At the r2SCAN ΔSCF on r2SCAN+rVV10 geometries level, a surface Zr atom (bonded to 6 O, and to N of the adsorbate; 1.5 Å below the adsorbate-free surface's top heavy atom; one of 2 alike) beside the adsorbed product of the step O-H* + Hf(NMe2)4 → O-Hf(NMe2)3* + HNMe2 on hydroxylated monoclinic ZrO2(-111), with 4.5 bridging OH per nm² (coverage 0.75 per nm²) (remark: its lab check passed, but had no case like this; its calibration, in a metal, may not carry over; the product may have lower forms; less sure for a transition metal in a compound) shows a Zr 3d5/2 BE (vs. E_vac of the adsorbate-free surface, one-point calibration to experiment) of 186.03 eV.
According to r2SCAN+rVV10, rutile-structured TiO2 with 1 magnesium substituted for titanium and 1 missing oxygen atom per 8 formula units (lowest-energy configuration found, (110) film under 0% biaxial strain, space group Cm, ideal rutile axes with a ≤ b) (remark: not checked against measurements; for one orientation of the dopants; the cell is polar, so this may be a frozen ferroelectric's response; undoped rutile TiO2 comes out much too soft; includes local shifts around the defects) has a P_ionic from formal oxidation states of 14.5 μC/cm2.
At the r2SCAN+rVV10 level, amorphous-phase Si4O5N2 (remark: a learned potential made the glass) shows a material density of 2.50 g/cm3.
According to detailed balance with unit sticking on r2SCAN+rVV10//rev-vdW-DF2, CH2NH/TiSi(210) (Si termination, lattice parameters b < c < a) (remark: the same calculation in rev-vdW-DF2 missed its lab check on binding energies) has a base-10 logarithm of the desorption rate constant in s⁻¹ at 200 °C of -0.2, a base-10 logarithm of the desorption rate constant in s⁻¹ at 300 °C of 2.9 and a base-10 logarithm of the desorption rate constant in s⁻¹ at 400 °C of 5.1.
At the HSE06 level, K_i migration in wurtzite ZnO (#186) (path: the lowest for long-range travel within one plane, charge +1) (remark: not checked against measurements) shows an E_mig of 0.35 eV.
According to RPBE//rev-vdW-DF2, the surface reaction CH3OH_ads → CH3_ads + OH_ads on Mo(110) with a F precoverage of 7.1 × 10¹⁴ atoms/cm² (surface cell area 1.12 nm²) (remark: the barrier may be too high, as the path starts above the reactants' lowest state; the layer rearranges into a higher form than its reference, and a lower one may exist) has a reaction barrier measured from the adsorbed reactant of 1.34 eV, a transition-state energy referenced to the vapour-phase reactant of 1.22 eV and a difference in gas-referenced transition-state energy between the covered and clean surfaces (covered − clean) of 0.25 eV.
According to HSE06 on r2SCAN geometries, an O atom (bonded to 2 In and 2 Ga; 3.62 Å from the defect) at interstitial H (charge +1; as a hydroxyl; nearest metals Ga at 2.3 Å, In at 2.5 Å, Ga at 2.7 Å, Ga at 2.8 Å and In at 3.1 Å) in amorphous oxide of In and Ga in the atomic ratio 1:2 (remark: such values missed their lab check; a learned potential made the glass) has a ¹⁷O C_Q of 2.56 MHz.
At the PBEsol on HSE06 geometries level, a native oxygen interstitial next to a native oxygen interstitial (O_i–O_i) in α-Al2O3 (charge +1, spin 1/2, about C1 symmetry, nucleus: Al with 6 O at 1.77 to 1.98 Å, 1.77 Å from the atom with the most spin) shows a quadrupole coupling constant CQ(²⁷Al) of -12.6 MHz and a ∫(ρ↑ − ρ↓) dV over the atom's Voronoi cell of -0.003 electrons.
According to optB88-vdW//r2SCAN+rVV10, the reaction Ru(tmm)(CO)3 → Ru(tmm)(CO)2* + CO* (Ru(tmm)(CO)3 = tricarbonyl(trimethylenemethane)ruthenium) at a full inhibitor layer of 3-hexyne (bound by hexyne → C6H9* + ½ H2; 2.8 per nm²) on bare TiN(100) (1.78 nm² cell) (remark: not checked against measurements; from a constrained structure, not a true saddle; its electronic state is in doubt) has a ΔE‡ (from the adsorbed state) of 1.75 eV.
According to rev-vdW-DF2, one boron atom incorporated on the aluminum sublattice of RuAl at 2.1 Å below the Al/Ru-terminated (110) face (remark: this method missed its lab check on pure metals) has a reaction energy of B-for-Al substitution by BH3 gas, with 3/2 H2(g) and solid Al as by-products of 0.69 eV and a segregation energy E_seg with respect to the same type of site at a depth of 4.2 Å (negative if this site is favoured) of -0.23 eV.
According to LAK on r2SCAN geometries, an O atom (bonded to 4 In; 3.46 Å from the defect) at interstitial H (charge -1; as H on metal; nearest metals In at 1.9 Å, In at 1.9 Å, In at 2.1 Å, In at 3.0 Å and In at 3.2 Å) in amorphous oxide of In and Zn in the atomic ratio 5:1 (remark: such values missed their lab check; a learned potential made the glass; usually not the lowest form at this charge) has a ¹⁷O C_Q of -2.96 MHz.
At the DD-RSH-CAM level, As on La's site in hexagonal La2O3 (P-3m1) shows a r_min(As–O), charge state q = +2 of 1.67 angstrom, a displacement of As from the lattice site in charge state +2 of 0.71 angstrom, a r_min(As–O), charge state q = 0 of 1.79 angstrom and a displacement of As from the lattice site in charge state 0 of 0.01 angstrom.